Computed values

compound	space group	method	E<sub>f</sub> [eV atom⁻¹]
CdZnTeS	R3m	HSE06 hybrid DFT	-0.7